Calculated properties

amorphous SiO2 with one OH group to six Si (modelled as Si36O75H6), one Ar atom / r2SCAN on r2SCAN+rVV10 geometries (remark: not checked against measurements; the glass is a bond-switching model) / median lowest-site insertion energy E_ins (5 cells, free-gas reference, negative = bound) -0.07 eV
amorphous InGaZnO4, one H2 molecule / r2SCAN on r2SCAN+rVV10 geometries (remark: not checked against measurements; a learned potential made the glass; for the intact gas, which may also react with the glass; in some cells the energy may include a settling of the glass) / median lowest-site insertion energy E_ins (5 cells, free-gas reference, negative = bound) 0.32 eV